Computed values

- α-cristobalite SiO2(101) surface with 4.9 single silanols/nm², etch step (*O)GeF3 + HF(g) → *OH + GeF4(g) (HF breaking the last Ge-O back bond; once the site has reacted with 2 HF; Ge in place of the reacting Si atom; the site also has a dative bond to *OH), 1.63 nm² cell: r²SCAN+rVV10 (remark: the reference surface relaxed to a lower form; the saddle covers only part of the step) zero-point correction to the activation barrier (from the adsorbed state) -0.07 eV, zero-point correction to the transition-state energy (relative to the separated reactants) 0.02 eV
- CH3N(C)CH on the (111) surface of rhodium: rev-vdW-DF2 shortest bond from adsorbate C to surface Rh 1.93 Å, longest C-N bond length within the adsorbate 1.46 Å, C-H bond length within the adsorbate 1.10 Å
- decomposition of adsorbed CH3CH to adsorbed CH3 and adsorbed CH on Al/Co-terminated CoAl(110): harmonic transition-state theory on optB88-vdW//rev-vdW-DF2 (remark: the same calculation in rev-vdW-DF2 missed its lab check on barriers) log10 of the forward rate constant in s⁻¹ (200 °C) 0.2, log10 of the forward rate constant in s⁻¹ (300 °C) 2.4, log10 of the forward rate constant in s⁻¹ (400 °C) 3.9, log10 of the backward rate constant in s⁻¹ (300 °C, per site at unit coverages) 0.9
- LaYbO3 perovskite, stress-free, space group Pnma, pseudocubic axes a ≤ b ≤ c: PBEsol (remark: the same calculation in PBEsol on the r2SCAN+rVV10 structure missed its lab check) optical permittivity along a 4.72, optical permittivity along b 4.72, optical permittivity along c 4.50
- a-Ta2O5 (4.7 OH/nm²), reaction O-H* + MoF6 → O-MoF5* + HF, 1.27 nm² cell: optB88-vdW//r²SCAN+rVV10 (remark: r2SCAN+rVV10 missed its lab check on barriers; a lower path may exist; a proton moves first, over the path's highest saddle; includes a surface proton's move; one patch of a glass that a learned potential made; other bonds change too; the slab has a lower form) activation barrier (from the adsorbed state) 0.06 eV
- P63mc phase of ZnO incorporating 1.2×10²¹ Ti atoms per cm³ in place of 2.78% of its Zn atoms, periodic array of neutral dopants, at the undoped r2SCAN lattice, no spin-orbit coupling: r²SCAN (remark: not checked against measurements) mean energy of the lowest Ti d level in the conduction band (above the valence band edge) 2.94 eV, bottom of the lowest Ti d level in the conduction band (above the valence band edge) 2.84 eV, top of the lowest Ti d level in the conduction band (above the valence band edge) 2.96 eV, filling of the lowest Ti d level in the conduction band 1 %, share on Ti of the lowest Ti d level in the conduction band 75 %
- Cu2O(100) with 5.6 bridging OH per nm² (a model of copper's native oxide), reaction Ru(EtCp)2 → C14H17Ru* + H* (by C-H scission, and then H2O leaves to the gas; Ru(EtCp)2 = bis(ethylcyclopentadienyl)ruthenium) at a full inhibitor layer of (dimethylamino)trimethylsilane (bound by SiMe3(NMe2) + H* → SiC3H9* + C2H7N; 2.8 per nm²), less one molecule per cell,, 1.43 nm² cell, gas at 10 Pa: transition-state theory on HSE06-D3(BJ)//r²SCAN+rVV10 (remark: not checked against measurements; from a constrained structure, not a true saddle; the highest top is that of the by-product's leaving; the true top may be higher; with estimated vibrations) Arrhenius activation energy of the reaction from the adsorbed state (250 °C) 1.85 eV, log10 of the rate constant of the reaction from the adsorbed state in s⁻¹ (250 °C) -4.8, log10 of the reaction probability per collision (250 °C) -14.8
- aluminum nitride (P63mc, no. 186), Se substituting for N at the I2 intrinsic stacking fault on (0001), charge +1: HSE06 on r²SCAN geometries (remark: not checked against measurements) segregation energy (on the site nearest the fault plane, negative if bound, from the side of the polar fault on which the guest's energy is lower) -0.072 eV
- amorphous ternary oxide containing indium and zinc in a mole ratio of 1 to 3, Zn atom (with a share of the trapped electrons; neighbours O at 1.97, 1.97 and 2.07 Å; nearest metal Zn at 2.52 Å; 2.16 Å from the defect) at interstitial H (charge -1; as a hydroxyl; nearest metals Zn at 2.2 Å, Zn at 2.4 Å, Zn at 2.4 Å, Zn at 2.4 Å and Zn at 2.4 Å): r²SCAN (remark: not checked against measurements; a learned potential made the glass; it may ionize in a larger cell; metals trap two of the electrons, and in HSE06 such forms are almost never as stable as charge +1; without the cell's charged background, about 0.2 eV higher per unit of positive charge; with the core hole its sign may differ) initial-state Zn 1s binding-energy shift (relative to its element's mean in the defect-free film) 0.64 eV, initial-state Zn 1s binding-energy shift (relative to the same atom without the defect) 0.65 eV
- Si0.5Ge0.5(100)-(2×1), with one H on each dimer atom, reaction Ge-H* + PH3 → Ge-PH2* + H2, 1.22 nm² cell: r²SCAN+rVV10 (remark: one random arrangement of the alloy) length of the new P-Ge bond in the product 2.33 Å
- rutile GeO2 (P42/mnm), Sb on Ge's site, in the growth that favours it most, with chemical potentials relative to the elements of -0.57 eV for Sb and -1.53 eV for Ge: r²SCAN with HSE06 band edges (remark: not checked against measurements) formation energy with Fermi level at valence band top (charge +1) -1.96 eV, formation energy with Fermi level in mid gap -0.08 eV
- a-InGaZnO4 cooled at a rate of 270 × 10¹² K/s, Zn atom (bonded to 4 O; 3.99 Å from the defect) at an O vacancy (charge 0; the missing O was bonded to 1 In and 2 Ga; nearest metals Ga at 1.4 Å, Ga at 1.5 Å, In at 2.3 Å, In at 3.3 Å and In at 3.7 Å): r²SCAN (remark: not checked against measurements; a learned potential made the glass; includes a lasting rearrangement of the glass; with the core hole its sign may differ) initial-state Zn 1s binding-energy shift (relative to its element's mean in the defect-free film) -0.14 eV, initial-state Zn 1s binding-energy shift (relative to the same atom without the defect) 0.01 eV